r²SCAN+rVV10 run on ZrRuF8 (space group C2/m) finished: density = 4.39 g/cm³, energy above competing phases = 60 meV/atom, cohesive energy = 4.93 eV/atom
r²SCAN+rVV10 run on Ge1 Sb2 Se5 (space group P21/m) finished: density = 5.21 g/cm³, energy above competing phases = 12 meV/atom, cohesive energy = 3.18 eV/atom
DFT (r2SCAN) run on indium antimonide-I finished: density = 5.58 g/cm³, energy above competing phases = -234 meV/atom, states at Fermi level = 0.00 per eV per atom [measured: density 5.76 g/cm³ (solid at its melting point)]
DFT (r2SCAN) run on Ag2 O2 Se1 (space group R-3m) finished: density = 5.86 g/cm³, energy above competing phases = 34 meV/atom, cohesive energy = 3.23 eV/atom
r²SCAN+rVV10 run on LiAl(CO3)2·10H2O (space group P-1) finished: density = 1.85 g/cm³, cohesive energy = 4.15 eV/atom
DFT (r2SCAN) run on Fe4 Mo1 Re7 (space group R3m) finished: density = 16.03 g/cm³, energy above competing phases = 181 meV/atom, cohesive energy = 6.26 eV/atom, states at Fermi level = 0.91 per eV per atom
DFT (r2SCAN) run on SrWBS5 (space group P-1) finished: density = 4.18 g/cm³, energy above competing phases = 59 meV/atom, cohesive energy = 4.92 eV/atom
r²SCAN+U run on O5 Sr1 V2 (space group Cccm) finished: density = 3.60 g/cm³, energy above competing phases = 81 meV/atom
DFT (r2SCAN) run on Co1 La1 Mn1 Si2 (space group P4/nmm) finished: density = 5.92 g/cm³, energy above competing phases = -6 meV/atom, cohesive energy = 4.89 eV/atom, states at Fermi level = 0.52 per eV per atom
r²SCAN+rVV10 run on AgGeF3 (space group P21/c) finished: density = 5.06 g/cm³, energy above competing phases = 47 meV/atom, cohesive energy = 3.91 eV/atom
DFT (r2SCAN) run on Ba4 O12 Tc3 (space group R-3m) finished: density = 6.59 g/cm³, cohesive energy = 5.60 eV/atom
r²SCAN+D4 run on Ag2 Ge1 Hg1 Te4 (space group I-4) finished: density = 6.51 g/cm³, energy above competing phases = -2 meV/atom